| Formula | Symmetry | Case | Functional | Remark | Ionisation energy [eV] |
|---|---|---|---|---|---|
| tetragonal Pb4GeSe5 (1 1 0) | No. 79 | film thickness 13.4 Å | HSEsol | - | 4.80 |
| PbSn2Te3 | Immm | (010) surface, 12.7 Å film | SCAN | - | 4.24 |
| orthorhombic Ag2SnS2Se (1 0 0) | No. 36 | film thickness 18.3 Å | hybrid DFT (HSE06) | - | 5.87 |
| ordered ScOCl0.5Br0.5 | - | selenium replacing bromine in a sheet, substituted fraction x = 1/4 | HSEsol | doubtful | 7.47 |
| trigonal RbTlS (11-20) | No. 156 | film thickness 10.7 Å | r2SCAN+D3(BJ)-ATM | - | 3.94 |
| rhombohedral Mg3V2O8 (magnesium orthovanadate) | No. 166 | (0001) surface plane, film thickness 9.1 Å | LDA+U | - | 7.25 |
| Rb2Ni3S4 | Fmmm | (110) surface, 5.0 Å film | r2SCAN+rVV10 | - | 3.05 |
| rhombohedral ordered Zr0.5Ti0.5NiGe (11-20) | No. 160 | film thickness 4.0 Å | hybrid DFT (HSE06) | - | 4.19 |